Computed values

Zr3CdAl3 in P-6m2, hexagonal, spin polarisation off
functional: r²SCAN
density: 5.69 g/cm³
cohesive energy: 4.46 eV/atom
states at Fermi level: 0.76 per eV per atom